* BiSbSe2Te in R3m, nanosheet, 1 layer thick: HSE06@PBE (remark: doubtful) EA 4.10 eV